Simulation summary

PBEsol (partly with r2SCAN force constants) + T-matrix and Boltzmann transport run on 4H-SiC [P63mc], Rh on Si's site, 4H polytype, hexagonal (h) Si site, charge +1, no free-carrier scattering, 1e20 defects/cm³ (remark: the same calculation in r2SCAN missed its lab check on dopants that give free carriers; from a small supercell, whose images affect the defect strongly) finished: average mass-only phonon-defect scattering rate at 2 THz = 0.74 ns⁻¹, average mass-only phonon-defect scattering rate at 3 THz = 5.5 ns⁻¹, average mass-only phonon-defect scattering rate at 4 THz = 36 ns⁻¹, average mass-only phonon-defect scattering rate at 6 THz = 300 ns⁻¹, average mass-only phonon-defect scattering rate at 8 THz = 75 ns⁻¹, average mass-only phonon-defect scattering rate at 12 THz = 60 ns⁻¹